With DFT (r2SCAN), we obtain for RbAgRuF6 [P312] a volume of 19.1 Å³ per atom.